Simulation summary

formula & space group & case & method & remark & result \\
\hline
surface reaction H$_2$O_ads → OH_ads + H_ads on Mo(110) with 3.6 × 10¹⁴ cm⁻² of preadsorbed PF$_3$ & - & supercell area of 1.12 nm² & harmonic transition-state theory on RPBE//rev-vdW-DF2 & - & log10 of the forward rate coefficient in s⁻¹ at 200 °C 11.6; log10 of the forward rate coefficient in s⁻¹ at 300 °C 11.9; log10 of the forward rate coefficient in s⁻¹ at 400 °C 12.1; lg(k$_{rev}$/s⁻¹) at 300 °C, site-normalised, unit coverages 1.0 \\
zinc oxide & No. 186 & wurtzite, uniaxial tension along [10$\bar{1}$1], all other stress components relaxed & r²SCAN & - & relative change in volume ΔV/V$_0$ under 1% tensile strain 0.2 %; relative change in volume ΔV/V$_0$ under 2.5% tensile strain 0.6 %; relative change in volume ΔV/V$_0$ under 5% tensile strain 1.1 %; relative change in volume ΔV/V$_0$ under 7.5% tensile strain 1.5 %; relative change in volume ΔV/V$_0$ under 10% tensile strain 1.9 %; relative change in volume ΔV/V$_0$ under 12.5% tensile strain 2.3 % \\
diamond (carbon) & - & $\mathrm{Li_{C}}$, total magnetic moment 2 μB for q = -1 and 1 μB for q = -2 & DD-r2SCAN & such values missed their lab check & emission bandwidth at 0 K for electron capture by a center of charge -1 0.28 eV; PL band width W(0 K) for hole capture by the -2 state 0.27 eV \\
amorphous SiO$_2$ with 4.1 OH/nm² & - & band of the bend of OH bonded to Si (mixed with the motion of the slab's own bonds; Si-O stretch of OH bonded to Si; the 2nd highest in wavenumber of 3 such; one mode per cell) at the reacting site before the step O-H* + SiMe2(NMe2)2 → O-SiMe(NMe2)2* + CH4, 1.5 nm² surface cell & r2SCAN+rVV10 & one small patch, and a learned potential made the glass; less sure, as it couples to atoms that were held & relative weight of the specified vibration in the band 59 % \\
4H-SiC & P63mc & Be on Si's site next to interstitial O, 4H polytype, charge -2, on the Si site with 4 C at 1.89 to 1.90 Å, atom: C with 1 O at 1.43 Å and 3 Si at 1.82 to 1.86 Å, 1.4 Å from the defect & HSE06 ΔSCF on r2SCAN geometries & such values missed their lab check & C 1s core-level shift relative to the same site in the perfect crystal -0.37 eV; ΔE$_B$(C 1s) relative to the perfect-crystal C site average -0.39 eV \\
Fe on Pd's site in free-standing monolayer PdSe2 (pentagonal) & - & - & HSE06 & such values missed their lab check & (+/0) CTL above the VBM 0.19 eV; (+/0) CTL below the CBM 2.02 eV; defect level ε(+1/0) with respect to the vacuum level -5.78 eV; (0/-) CTL above the VBM 2.28 eV; (0/-) CTL below the CBM -0.07 eV; defect level ε(0/-1) with respect to the vacuum level -3.70 eV \\
clean (0001) surface of ruthenium & - & surface Ru atom (bonded to 9 Ru, and to O and C of the adsorbate; level with the adsorbate-free surface's top heavy atom; one of 2 alike) beside the adsorbed product of the step W(CO)6 → W(CO)5* + CO*, areal coverage of 0.99 per square nanometer & r2SCAN+rVV10 & the product may have lower forms & minimum Ru–Ru bond length 2.57 Å; maximum bond distance r$_{max}$(Ru–Ru) 2.77 Å; distance from surface Ru to the bonded O atom of the adsorbate 2.20 Å; distance from surface Ru to the bonded C atom of the adsorbate 2.30 Å \\
a bilayer of WSiGeN4 (N-Si-N-W-N-Ge-N from the bottom) on MoSi2N4 in AbBcBbA BcCaCcB stacking & - & sites lettered from the bottom, anions in capitals, strained to a common lattice & r2SCAN+rVV10 & not checked against measurements & valence band maximum at the Γ point with respect to the top-surface vacuum level -5.680 eV; fraction of the VBM state localized on layer 1 from the bottom 13 %; fraction of the VBM state localized on layer 2 from the bottom 87 %; CBM energy at the K point referenced to the top-surface vacuum level -4.091 eV; CBM weight on layer 1 from the bottom 100 %; CBM weight on layer 2 from the bottom 0.00 % \\
ordered Hf$_{0.5}$Zr$_{0.5}$O$_2$ & No. 7 & ($\mathrm{Sc_{Hf}}$–$\mathrm{Ta_{Hf}}$) defect complex, chemically ordered alloy, most stable configuration at every charge state & DD-r2SCAN & the supercell may bias an open shell's anisotropy; not checked against measurements & sensitivity of the defect formation energy to biaxial tensile strain in the (001) plane, charge state -1, electron chemical potential at the VBM 31 meV/%; formation energy strain slope, uniaxial tension ∥ [100], q = -1, E$_F$ − E$_{VBM}$ = 0 39 meV/% \\
amorphous Al$_2$O$_3$ with 7.2 OH groups/nm² & - & surface O atom (bonded to Al, and to N of the adsorbate; 0.5 Å below the adsorbate-free surface's top heavy atom) beside reacted atomic N (turned into NH (with H from the slab, on O)), areal coverage of 0.90 per square nanometer & HSE06 ΔSCF on r2SCAN+rVV10 geometries & its lab check passed, but had no case like this; one small patch, and a learned potential made the glass; the surface is metastable, as it has a lower form; other products may be lower & O 1s binding energy (referenced to the vacuum level of the adsorbate-free surface, calibrated to one measured line) 537.70 eV; binding energy offset of the oxygen 1s photoemission peak from the substrate's own peak 1.71 eV \\
baddeleyite-type hafnia & - & ($\mathrm{Si_{Hf}}$–$\mathrm{Si_{Hf}}$) defect complex, total magnetic moment 1 μB for q = +1 and 0 μB for q = 0 & HISS & the host also self-traps holes; from an extrapolated curve; such barriers missed their lab check, and real ones can be far lower & ΔE$_b$ for hole capture, q = 0 (classical, from potential energy curves along the configuration coordinate) 0.00 eV; ΔE$_b$ for h⁺ capture (Marcus), initial charge state 0 0.02 eV \\
reaction Hf(HN(CH3)2)(N(CH3)2)2Cp(NH)* → Hf(N(CH3)2)2Cp(NH)* + HN(CH3)2* on Hf/N-terminated HfN(100) & - & - & r2SCAN+rVV10//rev-vdW-DF2 & this method puts whole depositions too far uphill & surface reaction energy ΔE, each adsorbate in its own cell -0.81 eV \\
reaction Ni(tmeda)Cl2* + Al* → Ni(tmeda)Cl* + AlCl* on Al/Ni-terminated NiAl(110) precovered with 12.2 Al per nm² & - & 1.64 nm² cell, tmeda: tetramethylethylenediamine & rev-vdW-DF2 & the surface itself rearranges & Ni-Cl bond length in the transition state (breaking bond) 2.32 Å; forming Cl-Al bond distance at the TS 3.27 Å; TS imaginary mode frequency with a frozen slab (absolute value) 22 cm^-1; ΔZPE‡ (forward) -0.01 eV \\
bare WC(0001), ending in W & - & ordered monolayer of the carboxylic acid C5H10O2 (R-COOH → RCOO* + ½ H2, R = butyl), 5.47 molecules per nm², 2 per cell & rev-vdW-DF2 & this kind of calculation missed its lab check; such tilts were far too large; a carboxylate has bent over, and binds through its carbon too & tail tilt ⟨θ⟩ from the surface normal 30 ° \\
SiH$_2$-Si + HF$_2$⁻ reaction in water (Si–Si cleavage, (100)-like edge of the H-capped Si10 cage) & - & extra explicit waters: 3, etchant: 1 M, mechanism: associative & r2SCAN-D4/SMD//B3LYP-D4 & this method missed its lab check; the change with temperature is unreliable; rough, as its top isn't a saddle; B3LYP-D4 and ωB97M-V disagree, so the saddle may be misplaced & lg(k/s⁻¹) per bond from Eyring theory at 80 °C and c(etchant) = 1 mol/L -2.5 \\
[GeOCl(OH)]2- in aqueous media & - & TPY-3 geometry, singlet spin state & ωB97M-V/SMD//B3LYP-D4 with 12 explicit outer waters & - & sum of IAO charges on the outer-shell water molecules -0.66 e \\
clean (111) surface of rhodium & - & C atom (bonded to H and 2 C, and to Rh of the surface; one of 3 alike) of intact adsorbed Pt(MeCp)Me3, areal coverage of 1.01 per square nanometer & r2SCAN ΔSCF on r2SCAN+rVV10 geometries & its lab check passed, but had no case like this; partly dissociated, with a bond stretched by over 18% & C 1s core-level binding energy (CLBE, Fermi-level reference, aligned to one measured peak) 283.74 eV \\
cadmium telluride & - & $\mathrm{Se_{Te}}$ & r2SCAN+rVV10 & - & Bader charge on Se for defect charge state q = 0 -0.82 e \\
α-gallium(III) oxide & No. 167 & $\mathrm{Pt_{i}}$ & HSE06 & a lower state may be missing; the guest may have taken a host atom's site; a further charge may be stable; this method missed its lab check & highest stable charge state 4 e \\
amorphous HfO$_2$ on an amorphous SiO$_2$ substrate & - & Hf atom (bonded to 6 O at 1.94 to 2.23 Å; 4.2 Å from the defect's centre; 1.1 Å into the amorphous HfO2 from the interface) at interstitial O (charge -2; 1.4 Å into the amorphous SiO2 from the interface) in a stack & HSE06 & one small model of the interface; includes a wider rearrangement of the stack; a lower structure may be missing & ground-state IAO charge of Hf 1.58 e \\
reactant complex of the gas-phase reaction MoH2Cp2 + C6H5OH → MoH2(OC6H5)Cp + CpH & - & singlet; second reactant: a molecular model of a phenolic hydroxyl; surface modeled: an oxidised carbon mask, or a resist & ωB97M-V//ωB97X-D3(BJ) & not checked against measurements & 298 K enthalpy referenced to the isolated reactants -37.3 kJ mol⁻¹ \\
MgF2(110) & - & ligand transfer F* + SiBr4 → Br* + SiFBr3, which hands Br to a top Mg atom (originally bonded to 5 F), 1.58 nm² cell & r2SCAN+rVV10 & not checked against measurements & initial-state adsorption energy E$_{ads}$ (negative values indicate binding) -0.77 eV; reaction energy before product desorption, relative to the separated reactants -0.61 eV \\
the aqueous cleavage of the Sn-O bond of Sn(CH3)(OH)2-OSn(OH)2CH3 (a cluster model of a tin-oxo resist) by F⁻ & - & 3 further explicit waters, etchant at 1 mol/L, a path on which the metal first binds the new group & ωB97M-V/SMD//B3LYP-D4 & this method missed its lab check; includes the metal's uptake of water; the metal may hold too few waters; forms with a further bridge, which can be much lower, were left out & G(reactant complex) − G(separated reactants) at 25 °C -4.6 kJ mol⁻¹; G$_{rel}$(TS2) at 25 °C (Sn–O bond rupture, isolated reactants = 0) -3.9 kJ mol⁻¹; ΔG of the product complex vs. separated reactants (25 °C) -15.7 kJ mol⁻¹ \\
amorphous phase of In-Ga-Zn-O with 1:1:4 cation stoichiometry & - & O atom (bonded to 1 Ga and 2 Zn; 2.37 Å from the defect) at interstitial H (charge +1; as a hydroxyl; nearest metals Zn at 2.3 Å, Ga at 2.4 Å, Zn at 2.5 Å, Ga at 2.6 Å and Zn at 3.1 Å) & r²SCAN & such values missed their lab check; a learned potential made the glass; includes a lasting rearrangement of the glass; the sign means little, as η is near 1 & C_Q(¹⁷O) -4.14 MHz; quadrupolar asymmetry 0.96 \\
BiSbTe$_3$ & No. 10 & $\mathrm{Ta_{Sb}}$, ordered alloy & DD-RSH-CAM & a further charge may be stable; this method missed its lab check & q$_{min}$ (lowest stable charge state) 0.00 e \\
rutile germania & No. 136 & $\mathrm{Hg_{Ge}}$, total magnetic moment 1 μB for q = -1 and 0 μB for q = -2 & HSE06 + one-dimensional multiphonon theory & other routes probably dominate; such values missed their lab check badly, and real capture can be far faster & direct multiphonon-emission cross section for conduction-band electron capture at 300 K, q = -1 6.3e-21 cm²; direct multiphonon-emission cross section for conduction-band electron capture at 150 K, q = -1 2.7e-21 cm²; direct multiphonon-emission cross section for conduction-band electron capture at 450 K, q = -1 9.4e-21 cm²; electron capture coefficient C$_n$ at 300 K by direct multiphonon capture, initial charge state -1 1.4e-13 cm³/s; E$_σ$ for electron capture near 300 K, initial charge state q = -1 0.03 eV \\
the reaction CH3NC(CH2)NCH3* → CH3NC(CH2)NCH2* + H* on Al/Cu-terminated θ-CuAl2(101) & - & - & rev-vdW-DF2 & - & C-H bond length in the transition state (breaking bond) 1.78 Å; TS imaginary mode frequency with a frozen slab (absolute value) 575 cm^-1; transition-state net Bader charge of the adsorbate -1.50 e; ΔZPE‡ (forward) -0.19 eV \\
an O vacancy near the interface of amorphous Y2O3 on amorphous SiO2 & - & 0.2 Å into the amorphous SiO2 from interface 1, at a site bonded to 2 Si + 1 Y & HSE06 & one site in one model & net spin moment of the cell at charge +1 1 Bohr magnetons; d(Si–Si), shortest across the vacancy in the +1 charge state 2.78 Å; Hirshfeld spin population of the most spin-polarized atom, Si, charge state +1 0.30 Bohr magnetons \\
HBr adsorbed on GaN(0001), with H on three in four of the top Ga atoms & - & coverage 0.95 per nm², reacted: split into Br (on Ga) and H2 (with H from the surface, unbound), 1 Br-H bond opened & RPBE-D3//r2SCAN+rVV10 & not checked against measurements; the slab has an unscreened polarization field; other products may be lower & adsorption energy with surface reaction, referenced to the gas-phase molecule (exothermic negative) -1.47 eV \\
InAl3As4 & P-43m & interstitial Co, an ordered alloy, with the pure elements as reservoirs & r2SCAN with HSE06 band edges & a lower state may be missing; not checked against measurements & formation energy (E$_F$ = E$_g$/2) 1.75 eV; stable charge state q at midgap E$_F$ 1 e \\
trinickel silicide & No. 221 & $\mathrm{Co_{Ni}}$, chemical potentials bounded by the elemental phases or spontaneous vacancy formation, competing compounds not considered & r²SCAN & not checked against measurements & Co impurity formation energy in the Ni-rich limit, referenced to bulk Co 0.39 eV; Co impurity formation energy in the Si-rich limit, referenced to bulk Co -0.19 eV \\
beta-silicon nitride & No. 176 & $\mathrm{B_{Si}}$, neutral defect, S = 1/2, concentration 1 × 10²⁰ cm⁻³, directionally averaged & HSE06 (partly with r2SCAN force constants) + T-matrix and Boltzmann transport & the same calculation in r2SCAN missed its lab check; leaves out scattering by the defect's spin or reorientation; this method makes the pure crystal's conductivity far too high; a defect's relative effect may be much too large & relative lowering of the 300 K lattice thermal conductivity 27 % \\